Calculated properties

PBE predicts that a (100)-oriented orthorhombic GeSc2Se2Te2 surface [Imm2, No. 44] (d_slab = 8.3 Å) has an electron affinity χ of 4.04 eV.